We ran r2SCAN (VASP) on Al substituting for Ag at an intrinsic stacking fault (ISF) on (111) in elemental silver (Ag) (Fm-3m, #225) and found that its aluminum Bader net charge at the nearest site to the fault plane is 1.0 e, its d_min(Al–Ag) at the site closest to the fault plane is 2.874 Å, its off-center displacement of Al at the site closest to the fault plane is 0.00 Å, its Bader charge on Al in the bulk-like region far from the fault is 1.0 e, its d_min(Al–Ag) far from the fault is 2.873 Å and its Al off-site displacement (far from the fault plane) is 0.00 Å.